Formula; Symmetry; Theory; Volume [Å³ per atom]
YTaC2; R-3m; DFT (LDA); 13